Simulation summary

RPBE run on U2NiC3 (001) surface (space group #62) (remark: on (001), next to Ni and U) finished: energy of H2's fragments side by side in RPBE = -0.74 eV
RPBE run on Mn2Fe3Ga3 (space group Pmmm), (001) surface (remark: on the FeGa side of (001), next to Fe and Mn) finished: energy of H2's fragments side by side in RPBE = 0.45 eV
RPBE run on HfPd12Pb3 (001) surface (space group #123) (remark: on the Pd side of (001), nearest to Pd) finished: energy of H2's fragments side by side in RPBE = 0.02 eV
RPBE run on Ni6CuAl (space group P4/mmm), (112) surface (remark: on (112), next to Cu and Ni) finished: energy of H2's fragments side by side in RPBE = -0.85 eV
RPBE run on L21 Co2FeGe (110) surface (remark: on (110), nearest to Co) finished: energy of H2's fragments side by side in RPBE = -1.13 eV
RPBE run on TiCo2B4 (112) surface (space group #71) (remark: on (112), next to B, Co and Ti) finished: energy of H2's fragments side by side in RPBE = -0.67 eV
RPBE run on Y2BiO2 (103) surface (space group #139) (remark: on (103), next to O and Y) finished: energy of H2's fragments side by side in RPBE = 0.57 eV
RPBE run on KAlTe2 (110) surface (space group #140) (remark: on (110), next to Al and Te) finished: energy of H2's fragments side by side in RPBE = 1.02 eV